W2V2STe7 (P3m1) (+2% biaxial strain in the (0001) plane) was studied in LAK, where its net magnetic moment equals 0.17 μB/atom.
Within SCAN, Co<sub>2</sub>Al (P6<sub>3</sub>/mmc) (keeping the Pd<sub>2</sub>Al lattice) is found to have a net magnetic moment of 1.16 μB/atom.